Calculated properties

Within LDA, Ba₃GeS₄ [P4/mmm] (constrained to the Ba₃SnS₄ lattice) is found to have a harmonic mean of the directional hole effective masses of 0.413 m_e. As measured, V2O5 (Pmmn) has a refractive index of 2.42. vanadia [Pnma] was studied in HSE06, where its absorption edge at α = 10 μm⁻¹ equals 3.920 eV, its reflectance at 589 nm equals 15.46 %, its optical constant n at 589 nm equals 2.296, its extinction coefficient at 589 nm equals 0.000, its optical constant n at 193 nm equals 2.162 and its extinction coefficient at 193 nm equals 1.167. orthorhombic indium orthovanadate (at a pressure of 5 GPa) was studied in HSE06, where its d_max from In to its first coordination shell equals 2.150 angstrom and its ΔV/V0 equals -5.485 %. Sn₂Al₂AgLiSe₈ [Imm2] was studied in r2SCAN, where its lattice constant a equals 7.646 angstrom, its b equals 7.912 angstrom, its lattice parameter c equals 10.95 angstrom, its crystallographic density Dx equals 5.206 g/cm³, its average nearest-neighbor distance equals 2.578 angstrom and its minimum distance from Ag to its nearest neighbors equals 2.552 angstrom. Within HSE06, Sr2UMgO6 [Fm-3m] is found to have a computed direct band gap of 4.187 eV and a harmonic mean of the directional hole effective masses of 2.881 m_e. Within MS1, SnThTe₃ [P2₁/m] is found to have a me* of 1.04 m_e. Within PET-OMAD-S (machine-learned potential), AlGa₆AsSb₆ [R3m] is found to have a polycrystalline shear modulus in the Voigt-Reuss-Hill approximation of 27.44 GPa, an aggregate Young's modulus Y (VRH) of 69.66 GPa, a C11 of 91.61 GPa, a C12 of 31.66 GPa, a C13 of 26.63 GPa and a C33 of 100.4 GPa. Within mTASK, Cu3IrIn8 [Pm-3m] is found to have a computed band gap of 0.00 eV. Within PBEsol, Cs4CrSiBr12 [R-3m] is found to have a lattice constant a of 7.455 angstrom, a lattice parameter c of 36.61 angstrom, a crystallographic density Dx of 4.440 g/cm³ and an average nearest-neighbor distance of 2.717 angstrom. CuAl2-type iron distannide (-2.4% biaxial (001) strain at constant perpendicular cell length) was studied in r²SCAN+rVV10, where its magnetization M equals 0.59 Bohr magnetons per atom. Within HSE06, Hg₃Cd₃Se₅Te [C2/m] (remark: doubtful: it includes the strain energy of another functional's geometry) is found to have a ΔEf of -0.31 eV per atom. In₃Al₅Cu₄Cr₂ [C2] was studied in PBEsol, where its electronic density of states near the Fermi level (within about 0.4 eV) equals 0.434 states/eV per atom, its spin polarization ratio near the Fermi energy equals -17.40 % and its largest atomic spin magnetic moment equals 2.648 μB.